1. the aqueous cleavage of the Si-N bond of Si(OH)3-NHSiH3 (a cluster model of silicon nitride) by water (helped by H2PO4⁻), 3 further explicit waters, etchant at 1 mol/L, associative path: B3LYP-D4/C-PCM (remark: this method missed its lab check; ωB97M-V's Si-N barriers are far below those from measured etch rates) Gibbs energy rise at 25 °C (between the two points that set ωB97M-V's barrier) 52.4 kJ/mol